{"formula": "γ-HMnO2", "sg": "P21/c", "case": "neutral O monovacancy (V(O)) (4-fold site), 32-atom cell", "xc": "r²SCAN", "largest shift of a host atom [Å]": 0.478}
{"formula": "A15 niobium-tin", "case": "neutral N at an interstitial site (N(i)), 32-atom cell", "xc": "PBE", "largest shift of a host atom [Å]": 0.114}
{"formula": "spinel cadmium chromium selenide", "sg": "Fd-3m", "case": "neutral Se self-interstitial (Se(i)), 28-atom cell", "xc": "PBEsol", "largest shift of a host atom [Å]": 1.276}
{"formula": "tetragonal perovskite lead titanate", "case": "neutral Li at an interstitial site (Li(i)), 30-atom cell", "xc": "PBEsol", "largest shift of a host atom [Å]": 0.763}
{"formula": "C", "sg": "Fd-3m", "case": "neutral C interstitial, 32-atom cell", "xc": "PBE", "largest shift of a host atom [Å]": 0.629}
{"formula": "Ge2STe", "sg": "Cm", "case": "neutral Te self-interstitial (Te(i)), 36-atom cell", "xc": "PBE", "largest shift of a host atom [Å]": 0.994}
{"formula": "MoN2Ta", "sg": "P3m1", "case": "neutral H at an interstitial site (H(i)), 32-atom cell", "xc": "PBEsol", "largest shift of a host atom [Å]": 0.075}
{"formula": "GeSi2", "sg": "P-3m1", "case": "neutral Ge self-interstitial (Ge(i)), under -1.2% of biaxial strain in the (0001) plane ({111} on the underlying cubic axes), 54-atom cell", "xc": "PBEsol", "largest shift of a host atom [Å]": 0.152}
{"formula": "1T-SSeSn", "case": "neutral F at an interstitial site (F(i)), 27-atom cell", "xc": "PBE+D3(BJ)", "largest shift of a host atom [Å]": 1.698}
{"formula": "BST50 (BaSrTi2O6)", "sg": "Pm", "case": "neutral O monovacancy (V(O)) (site 3 of 4), 30-atom cell", "xc": "PBEsol", "largest shift of a host atom [Å]": 0.242}
{"formula": "Ba2ZrTiO6", "sg": "Amm2", "case": "neutral O vacancy (next to 1 Ti), 30-atom cell", "xc": "PBEsol", "largest shift of a host atom [Å]": 0.357}
{"formula": "Co2NiSi6", "sg": "P-3m1", "case": "neutral Co self-interstitial (Co(i)), 36-atom cell", "xc": "PBE", "largest shift of a host atom [Å]": 0.104}